| crystal | space group | method | longitudinal speed of sound in a polycrystal [km/s] | transverse speed of sound in a polycrystal [km/s] | elastic Debye temperature [K] |
|---|---|---|---|---|---|
| WPt | P-1 | GGA-PBEsol | 4.464 | 1.921 | 261.2 |
| Rh₂CdIn₃ | Fmmm | HSE | 4.436 | 2.381 | 286.9 |
| LiGaC | F4̄3m | PET-OMat-S (machine-learned potential) | 7.555 | 4.926 | 737.8 |
| CrMoNi8 | P4/m | HSE | 6.200 | 3.103 | 468.1 |